At the PBEsol level, Hf0.5Zr0.5O2 in the centrosymmetric, antipolar orthorhombic Pbca structure (clamped to the polar phase's (101) plane at -2% biaxial strain, in its own lowest orientation, one quasi-random Hf16Zr16O64 cell) (remark: not checked against measurements) shows a shortest edge of the pseudocubic cell of 4.934 Å, a middle edge of the pseudocubic cell of 5.044 Å and a longest edge of the pseudocubic cell of 5.227 Å.
At the HSE06 level, monoclinic (P21/c) ZrO2 with Ge on 6.25% of the cation sites and Ti on 6.25% of the cation sites (stress-free, one quasi-random Zr28Ge2Ti2O64 cell) (remark: not checked against measurements) shows a shortest edge of the pseudocubic cell of 5.109 Å, a middle edge of the pseudocubic cell of 5.127 Å and a longest edge of the pseudocubic cell of 5.342 Å.
According to PBEsol, antipolar orthorhombic (Pbca) ZrO2 with uncompensated vacancies on 3.12% of the O sites (clamped to the polar phase's (111) plane at +2% biaxial strain, in its own lowest orientation, Zr32O62 cell) (remark: not checked against measurements) has a shortest edge of the pseudocubic cell of 5.077 Å, a middle edge of the pseudocubic cell of 5.089 Å and a longest edge of the pseudocubic cell of 5.294 Å.
According to r2SCAN+rVV10, monoclinic (P21/c) HfO2 with Mg on 6.25% of the cation sites and compensating vacancies on 3.12% of the O sites (clamped to the polar phase's (001) plane at -2% biaxial strain, in its own lowest orientation, one quasi-random Hf30Mg2O62 cell) (remark: not checked against measurements) has a shortest edge of the pseudocubic cell of 4.923 Å, a middle edge of the pseudocubic cell of 5.100 Å and a longest edge of the pseudocubic cell of 5.345 Å.
At the LDA level, the antipolar Pbca phase of ZrO2 with In substituted on 6.25% of the cation sites and 1.56% of the O sites vacant for charge compensation (clamped to the polar phase's (001) plane at 0% biaxial strain, in its own lowest orientation, one quasi-random Zr30In2O63 cell) (remark: not checked against measurements) shows a shortest edge of the pseudocubic cell of 5.003 Å, a middle edge of the pseudocubic cell of 5.025 Å and a longest edge of the pseudocubic cell of 5.212 Å.
According to r2SCAN+rVV10, the antipolar Pbca phase of Hf0.5Zr0.5O2 with Ba substituted on 3.12% of the cation sites and 1.56% of the O sites vacant for charge compensation (clamped to the polar phase's (111) plane at -3% biaxial strain, in its own lowest orientation, one quasi-random Zr16Hf15BaO63 cell) (remark: not checked against measurements) has a shortest edge of the pseudocubic cell of 4.972 Å, a middle edge of the pseudocubic cell of 5.052 Å and a longest edge of the pseudocubic cell of 5.202 Å.
According to LDA, orthorhombic antipolar ZrO2 (space group No. 61, Pbca) containing calcium on 6.25% and molybdenum on 6.25% of its cation sites (stress-free, one quasi-random Zr28Ca2Mo2O64 cell) (remark: not checked against measurements) has a shortest edge of the pseudocubic cell of 4.990 Å, a middle edge of the pseudocubic cell of 5.038 Å and a longest edge of the pseudocubic cell of 5.205 Å.
According to HSE06, Y-doped monoclinic Hf0.75Zr0.25O2 (P21/c) with Y on 12.5% of cation sites and charge-compensating vacancies on 3.12% of O sites (stress-free, one quasi-random Hf21Zr7Y4O62 cell) (remark: not checked against measurements) has a shortest edge of the pseudocubic cell of 5.177 Å, a middle edge of the pseudocubic cell of 5.202 Å and a longest edge of the pseudocubic cell of 5.330 Å.
At the r2SCAN+rVV10 level, monoclinic ZrO2 (P21/c) alloyed with Sn at 6.25% of the metal sites (clamped to the polar phase's (001) plane at 0% biaxial strain, in its own lowest orientation, one quasi-random Zr30Sn2O64 cell) (remark: not checked against measurements) shows a shortest edge of the pseudocubic cell of 5.057 Å, a middle edge of the pseudocubic cell of 5.272 Å and a longest edge of the pseudocubic cell of 5.275 Å.
According to PBEsol, orthorhombic antipolar ZrO2 (space group No. 61, Pbca) containing barium on 3.12% and tungsten on 3.12% of its cation sites (stress-free, one quasi-random Zr30BaWO64 cell) (remark: not checked against measurements) has a shortest edge of the pseudocubic cell of 5.042 Å, a middle edge of the pseudocubic cell of 5.092 Å and a longest edge of the pseudocubic cell of 5.261 Å.
According to LDA, vacancy-containing HfO2, antipolar o-phase (Pbca), 1.56% of O lattice sites unoccupied without compensation (clamped to the polar phase's (001) plane at 0% biaxial strain, in its own lowest orientation, Hf32O63 cell) (remark: not checked against measurements) has a shortest edge of the pseudocubic cell of 4.951 Å, a middle edge of the pseudocubic cell of 4.976 Å and a longest edge of the pseudocubic cell of 5.181 Å.
According to r2SCAN+rVV10, HfO2:Ti (Pca2₁, Ti on 12.5% of cation sites) (clamped to the polar phase's (111) plane at 0% biaxial strain, in its own lowest orientation, one quasi-random Hf28Ti4O64 cell) (remark: not checked against measurements) has a shortest edge of the pseudocubic cell of 4.973 Å, a middle edge of the pseudocubic cell of 5.015 Å and a longest edge of the pseudocubic cell of 5.216 Å.
According to LDA, the antipolar Pbca phase of HfO2 with Er substituted on 6.25% of the cation sites and 1.56% of the O sites vacant for charge compensation (clamped to the polar phase's (111) plane at 0% biaxial strain, in its own lowest orientation, one quasi-random Hf30Er2O63 cell) (remark: not checked against measurements) has a shortest edge of the pseudocubic cell of 4.993 Å, a middle edge of the pseudocubic cell of 5.022 Å and a longest edge of the pseudocubic cell of 5.179 Å.
According to r2SCAN, antipolar orthorhombic (Pbca) HfO2 with La on 12.5% of the cation sites and compensating vacancies on 3.12% of the O sites, with the dopants filling adjacent cation planes in turn, normal to the polar phase's b axis (stress-free, Hf28La4O62 cell) (remark: not checked against measurements) has a shortest edge of the pseudocubic cell of 5.100 Å, a middle edge of the pseudocubic cell of 5.145 Å and a longest edge of the pseudocubic cell of 5.273 Å.
At the PBEsol level, gadolinium-doped HfO2 in the polar Pca2_1 phase, Gd on 6.25% of cation sites with compensating V_O on 1.56% of O sites (clamped to the polar phase's (001) plane at +2% biaxial strain, in its own lowest orientation, one quasi-random Hf30Gd2O63 cell) (remark: not checked against measurements) shows a shortest edge of the pseudocubic cell of 4.979 Å, a middle edge of the pseudocubic cell of 5.137 Å and a longest edge of the pseudocubic cell of 5.352 Å.
According to HSE06, monoclinic (P21/c) Hf0.25Zr0.75O2 with Al on 12.5% of the cation sites and compensating vacancies on 3.12% of the O sites (stress-free, one quasi-random Zr21Hf7Al4O62 cell) (remark: not checked against measurements) has a shortest edge of the pseudocubic cell of 5.077 Å, a middle edge of the pseudocubic cell of 5.150 Å and a longest edge of the pseudocubic cell of 5.269 Å.